Calculated properties

With optB88-vdW//rev-vdW-DF2, we obtain for the elementary step NH3* → NH2* + H* on CO-covered Mo(110) with 12.5 preadsorbed CO per nm² (slab area 1.12 × 10⁻¹⁴ cm² per cell) (remark: not checked against measurements; the products may have a lower form, or attract) a reaction energy at infinite separation of the adsorbed species of 0.32 eV.
Calculations on Ce-doped t-ZrO2 (P42/nmc, 6.25% Ce on cation sites) (Zr30Ce2O64 SQS supercell, one configuration, matched to the polar phase's (001) plane at 0% biaxial strain, own lowest-energy orientation) with r²SCAN (remark: the same calculation in r2SCAN+rVV10 missed its lab check) yield an average low-frequency dielectric constant at constant strain of 59.5, a static κ normal to the film at fixed strain, in-plane fourfold axis of 79.9, a minimum principal value of the static relative permittivity tensor at fixed strain of 18.9, an intermediate principal component of the static permittivity tensor (clamped) of 79.4 and a largest principal static εr at constant strain of 80.0.
Calculations on a free-standing (101) film of 3 cation layers cut from tetragonal (P42/nmc) Hf0.5Zr0.5O2 (indexed on a 3.6 × 3.6 × 5.2 Å cell, Hf and Zr in alternate planes, in-plane lattice relaxed, with areas as cut, bare) with one-shot HSE06 on r2SCAN+rVV10 orbitals and geometries (remark: not checked against measurements; the film left that phase as it relaxed, and what it became depends on the search) yield a surface excess energy per unit area relative to the parent crystal, averaged over both sides of 0.913 J/m² and a ΔE_tot w.r.t. the bulk P21/c phase of 554.0 meV per cation.
With r2SCAN+rVV10, we obtain for the reaction Si-O + HBr → Si-Br + H-O of one molecule with one Si-O bond in organosilicate glass (SiCOH) with two methyl groups to three Si (modelled as Si27C18O45H54) (at one 1.62 Å bond picked as typical, with the attacked Si bonded to 4 O, and the leaving O to 2 Si at an angle of 139° to the bond, with the molecule beside it, before it reacts) (remark: the glass is a bond-switching model) a Bader charge on the attacked Si atom of 3.26 e, a partial charge (Bader) on the leaving O of -1.65 e, a net Bader charge on the reacting molecule's Br of -0.26 e and a partial charge (Bader) on the transferred H of 0.25 e.
With rev-vdW-DF2, we obtain for the reaction Rh(acac)(CO)* → Rh(CO)* + acac* on Si-terminated MnP-type RhSi(011) (axes b < a < c) (acac: acetylacetonate) a Rh-O bond length in the transition state (breaking bond) of 3.41 Å, a ν‡ (magnitude of the imaginary frequency, fixed slab) of 33 1/cm, a Q_ads^TS (Bader, net) of -1.23 e and a change in forward activation energy on including zero-point energy of -0.04 eV.
Calculations on Ge–O bond cleavage in GeF3-OSiH3 (a cluster model of SiGe oxide) by H3PO4 in aqueous solution (3 added explicit waters, c(etchant) = 1 mol/L, along the associative path) with r2SCAN-D4/SMD//B3LYP-D4 (remark: this method missed its lab check) yield a Gibbs free energy of the first intermediate (adduct) relative to the separated reactants at 25 °C of -36.7 kJ mol⁻¹, a ΔG_TS2 relative to the free reactants (Ge-O bond forming, T = 25 °C) of -26.2 kJ mol⁻¹, a free energy of intermediate 2 (an adduct) with respect to the isolated reactants at 25 °C of -62.4 kJ mol⁻¹, a G_rel of the 3rd intermediate (adduct, T = 25 °C, zero at isolated reactants) of -55.1 kJ mol⁻¹, a Gibbs free energy of the fourth transition state (H transfer) relative to the separated reactants at 25 °C of -46.8 kJ mol⁻¹ and a free energy of the adduct INT4 relative to the isolated reactants at 25 °C of -47.7 kJ mol⁻¹.
Calculations on the intermediate in the aqueous cleavage of the Si-O bond of Si(OH)-O at a bridgehead of the cage Si(OSiH2O)3SiH (a cluster model of SiO2) by F⁻ (3 further explicit waters, etchant at 1 mol/L, associative path; at this point: adduct) with B3LYP-D4/C-PCM yield an interatomic distance r(Si-O) for the bond to the departing group of 1.777 Å, a d(Si–F) of the new bond of 1.725 Å and an entering group–reaction centre–leaving group bond angle of 177 °.
Calculations on the gas-phase dissociative electron attachment e⁻ + TiCpMe → TiMe + Cp⁻ with B2GP-PLYP-D3(BJ)//ωB97X-D3(BJ) (remark: not checked against measurements) yield an Eth (thermochemical, 0 K) of 2.61 eV.
With PBE0-D3(BJ)//ωB97X-D3(BJ), we obtain for the gas-phase silylation Rh(hfac)(CO)2 + SiH4 → Rh(SiH3)(CO)2 + Hhfac (Hhfac: hexafluoroacetylacetone (enol), hfac: hexafluoroacetylacetonate) (remark: not checked against measurements; DFT didn't confirm the whole path; the saddle lies below the separated products; a lower saddle may exist; part of the path wasn't followed, so the barrier may be higher) an enthalpy of the singlet transition state relative to the separated reactants at 298 K of 93.3 kJ mol⁻¹.
With optB88-vdW//rev-vdW-DF2, we obtain for the SiClI3 adsorbate on (021)-oriented C49 TiSi2 terminated by its Si plane (lattice constants a < c < b) (remark: the same calculation in rev-vdW-DF2 missed its lab check; some starts fell apart, so it may be short-lived) an energy of adsorption (negative = exothermic) of -0.73 eV and an E_f (vs. HCl(g), SiH4(g), HI(g), H2(g)) of -3.56 eV.
With optB88-vdW//r2SCAN+rVV10, we obtain for the reaction Ru(acac)2(CO)2 → Ru(acac)2(CO)* + CO (Ru(acac)2(CO)2 = bis(acetylacetonato)dicarbonylruthenium) on methylated amorphous SiO2 (a model of SiOCH), with 2.8 Si-CH3 and 1.4 OH per nm² (1.45 nm² cell) (remark: r2SCAN+rVV10 missed its lab check on barriers; one patch of a glass that a learned potential made; the slab may have a lower form) a reaction barrier from the adsorbed state of 1.76 eV and an ETS relative to the separated reactants of 0.40 eV.
Calculations on interstitial As in zinc-blende BP (space group F-43m) (charge -1) with GGA-PBEsol (remark: from a small supercell, whose images affect the defect strongly) yield a separation of arsenic from its 2nd nearest neighbouring phosphorus atom of 2.49 Å, an As–P stretching force constant for the 2nd nearest P atom of 4.9 eV/Å², a 3rd shortest As–P interatomic distance of 2.55 Å and an As–P bond-stretching force constant k (3rd closest P atom) of 4.7 eV/Å².